DFT-HSE06 predicts that a (10$\bar{1}$0)-oriented surface of CuPt$_2$SrSi$_2$ (P$\bar{3}$m1) (14.4 Å thin film) has a WF of 4.34 eV.

vdW-DF3-opt2 predicts that Ge$_3$Si$_2$C (I$\bar{4}$m2) (remark: doubtful: it includes the strain energy of another functional's geometry) has a formation energy per atom of 0.39 eV per atom.

r²SCAN+SOC gives a cadmium dopant on a zinc site ($\mathrm{Cd_{Zn}}$) in Ga$_3$InZn (P1) (1 of 5 replaced) (remark: doubtful: it includes the strain energy of another functional's geometry) a ΔE$_{sub}$ of 0.18 eV.

optPBE-vdW gives Bi substituting for Ir in NbIr3 (Pm-3m) (1 in 24) a ΔE$_{sub}$ of 3.37 eV.